an extra O atom in amorphous TiB2, mean over cells, most stable site half filled in equilibrium with ideal triplet O2 gas
functional: PBEsol on rescaled r2SCAN geometries
remark: not checked against measurements; the glass itself settled at a site, which makes this unsure; a most stable site has a host atom moved to another place, and a lower one may have been missed; a learned potential made the glass
log10 of the gas pressure in bar (25 °C): -114.2
log10 of the gas pressure in bar (100 °C): -89.3
log10 of the gas pressure in bar (400 °C): -45.2

amorphous HfO2 on amorphous InGaZnO4, O atom (bonded to 1 Zn at 1.91 Å and 2 In at 2.04 to 2.14 Å; 5.2 Å from the defect's centre; 5.3 Å into the amorphous InGaZnO4 from the interface) at a Ga vacancy with added 2 H (charge +2; spin moment 1 μB; 2.3 Å into the amorphous InGaZnO4 from the interface) in a stack
functional: PBEsol ΔSCF on HSE06 geometries
remark: atoms' shifts narrowly missed their lab check; one small model of the interface; includes a wider rearrangement of the stack; atoms move off their sites
initial-state part of the O 1s shift (relative to the same atom without the defect): 0.03 eV
final-state (screening) part of the O 1s shift (relative to the same atom without the defect): -0.02 eV